We ran HSE on a Si vacancy near the interface of nitrided SiO2 on Si(110) (2.7 Å into the Si from interface 1, at a site bonded to 4 Si) (remark: one site in one model; one charge is only metastable; the defect moves or rebonds away from this site; includes a wider rearrangement of the stack; its rebonding leaves an atom further out short of a bond; this method missed its lab check; includes rebonding) and found that its vertical trap level E_T − E_V(Si) for charge -1 → 0 is 0.57 eV, its E_relax after vertical transition (-1 → 0) is 0.74 eV and its 1D configuration coordinate offset ΔQ, charge states 0/-1 is 13.3 amu^½ Å.
We ran r²SCAN molecular dynamics on the recoil ejection of HfCl from the surface of m-HfO2(-111) bearing 2.3 nm⁻² terminal and 2.3 nm⁻² bridging OH, then dosed with 0.8 nm⁻² HCl (kick along the outward normal to the group HfCl as a whole, which has 6 Hf-O bonds to the surface and whose Hf lies 2.41 Å below the highest atom, 1.31 nm² cell at 0 K, one trajectory after a recoil of 14.87 eV, the departing fragment being the kicked atoms with any ligands that hung on them, less any that have broken away) (remark: may be off, as the trajectory didn't conserve energy well) and found that its sum of the atomic-sphere magnetic moments of the departing fragment at 176.8 fs is 0.00 Bohr magnetons, its sum of the atomic-sphere magnetic moments of the departing fragment at 229.3 fs is 0.00 Bohr magnetons, its sum of the atomic-sphere magnetic moments of the departing fragment at 289.3 fs is 0.00 Bohr magnetons and its sum of the atomic-sphere magnetic moments of the departing fragment at 361.3 fs is 0.00 Bohr magnetons.
We ran r²SCAN+rVV10 on a gain peak (mostly the O-H stretch of OH bonded to Ru) in the infrared difference spectrum (after less before, reacting groups only, field normal to the surface, 20 cm-1 line width) of the step O-Ru(C5H5)(CO)2* + H2O → O-Ru(OH)(CO)2* + CpH (earlier: RuCpEt(CO)2 binds at O-H and loses Et as C2H6) on α-cristobalite SiO2(101) surface with 4.9 single silanol groups per nm² (1.6 nm² cell) (remark: not checked against measurements; the product may have lower forms) and found that its IR intensity gain per cell, expressed as a single line of equal peak height is 9.3 km/mol.
When the step IrCl3* + B* → IrCl2* + BCl* on Ir(111) with a preadsorbed B coverage of 21.3 nm⁻² (1.03 nm² cell) is calculated with RPBE//rev-vdW-DF2 (remark: the saddle has no imaginary mode on a rigid slab; the surface itself rearranges; the layer rearranges into a higher form than its reference, and a lower one may exist; the search may have missed a lower arrangement of the layer; the barrier may be too low, as DFT didn't follow the whole path; the clean surface's value is doubtful; the top lies below the separated reactants or products), the transition-state energy relative to that on the clean surface, both referenced to the gas phase is -1.39 eV.
When V_OH defect (one H inside an O vacancy) in a-In-Hf-Zn-O with In:Hf:Zn = 3:1:2 (mean over sites) is calculated with DD-PBE0 + transition-state theory with r²SCAN prefactors (remark: a learned potential made the glass; not checked against measurements), the log10(rate/s⁻¹) at T = 100 °C, metal-bound H hopping to another metal by the lowest-barrier path, charge +1 is -2.9, the log10(rate/s⁻¹) at T = 250 °C, metal-bound H hopping to another metal by the lowest-barrier path, charge +1 is 1.7 and the log10(rate/s⁻¹) at T = 400 °C, metal-bound H hopping to another metal by the lowest-barrier path, charge +1 is 4.3.
When the nitrogen–aluminum complex (N_B–Al_B) in hexagonal BN (at the measured lattice, charge +2, C1 symmetry, atom: the defect's N, with 3 N as neighbours) is calculated with r²SCAN, the largest principal self-force constant with all other atoms frozen is 69.7 eV/Å², the on-site IFC (intermediate axis, other atoms fixed) is 57.7 eV/Å² and the on-site IFC (softest axis, other atoms fixed) is 19.3 eV/Å².
We ran transition-state theory on PBEsol with r²SCAN+rVV10's prefactor on a single Co adatom on the Al_0.75Ta_0.25 top layer of Al(111) (remark: not checked against measurements; a lower route may have been missed; a lower site may have been missed; the adatom is metastable, as it's lower once it enters or rearranges the surface; functionals disagree on its spin; the added element's arrangement is assumed) and found that its single-path hopping rate in the most favourable direction at 25 °C is 0.014 s⁻¹, its single-path hopping rate in the most favourable direction at 100 °C is 9.4 s⁻¹, its single-path hopping rate in the most favourable direction at 250 °C is 16000 s⁻¹ and its single-path hopping rate in the most favourable direction at 400 °C is 970000 s⁻¹.
When a single Pd dopant replacing a host atom 5.4 Å under the Cu(100) surface is calculated with r²SCAN+rVV10 on rescaled rev-vdW-DF2 geometries (remark: the same calculation in rev-vdW-DF2 missed its lab check on pure metals), the ΔE_sub (Pd from Pd(s), Cu to Cu(s)) is -0.37 eV.
We ran r²SCAN+rVV10 on the reaction Si-Si + HCl → Si-Cl + H-Si of one molecule with one Si-Si bond in amorphous Si40O70 cell representing SiOₓ at x = 1.75 (at one 2.38 Å bond picked as typical, with the attacked Si bonded to 3 O and 1 Si, and the leaving Si to 3 O and 1 Si at angles of 107°, 108° and 118° to the bond) (remark: the glass is a bond-switching model; other bonds change too) and found that its zero-point energy correction to the transition-state energy relative to the free gas and the empty glass is 0.02 eV.
We ran r²SCAN+rVV10 on the etch step *Ni + *Br → NiBr(g) (the Ni is an adatom, and takes Br from the terrace) on NiAl(110) with 1.1 Br per nm² on the terrace (0.92 nm² cell) (remark: not checked against measurements; another form of the site takes a further ligand with no barrier) and found that its reaction energy excluding product desorption is -0.34 eV.
We ran PBEsol + non-self-consistent spin-orbit coupling on rescaled r²SCAN geometries on a freestanding 1.91-nm-thick (110)-oriented thin film of ZrSi2 (space group Cmcm) (32 atomic layers, both faces Si-terminated and cut 0.37 Å above the next Si layer) and found that its density of states at the Fermi level is 0.254 states/(eV atom).
We ran rev-vdW-DF2 on NiCl2 adsorbed on Ni-terminated δ-Ni2Si(100) (axes b < a < c) precovered with 5.7 I per nm² (1.05 nm² cell) (remark: it may split as it lands) and found that its sum of net atomic Bader charges over the adsorbate is -0.77 e, its work function shift upon adsorption is -0.02 eV and its wavenumber of the stiffest harmonic adsorbate mode is 256 cm-1.